DFT results

crystal  space group  method  BSE absorption cross-section at the first F K-edge peak [Mb]
NF3  P-1, triclinic  the Bethe-Salpeter equation for an X-ray absorption spectrum (on r²SCAN's bands)  4.83